Crystal & System & Method & Remark & ¹⁷O quadrupole coupling constant (C_Q) [MHz] \\
\hline
amorphous InGaZnO4 & O atom (bonded to 2 In, 1 Ga and 1 Zn; 3.29 Å from the defect) at an O vacancy (charge +2; the missing O was bonded to 1 Ga and 3 Zn; nearest metals Zn at 2.1 Å, Zn at 2.6 Å, Zn at 2.7 Å, Ga at 2.9 Å and In at 3.5 Å) & LAK on r2SCAN geometries & such values missed their lab check; a learned potential made the glass & 2.37 \\